Simulation summary

Task: estimate the WC result for TiCrAlC (space group P-3m1, #164).
Answer: density of states N(E) averaged over approximately E_F ± 0.2 eV 0.471 states/eV per atom

Q: What does AM05 give for cubic V3Si (-3% (111) biaxial strain, out-of-plane dimension fixed)?
A: The density of states N(E) averaged over approximately E_F ± 0.2 eV is 1.367 states/eV per atom, the ΔE vs. the undeformed cell is 35.70 meV per atom and the average in-plane stress (σ_xx + σ_yy)/2 (tensile > 0) is -16.30 GPa.

Q: What does r²SCAN give for InPbSi (space group P63/mmc, #194)?
A: The density of states N(E) averaged over approximately E_F ± 0.2 eV is 0.503 states/eV per atom.

Task: estimate the PBEsol result for HgS (space group P3121).
Answer: density of states N(E) averaged over approximately E_F ± 0.2 eV 0.369 states/eV per atom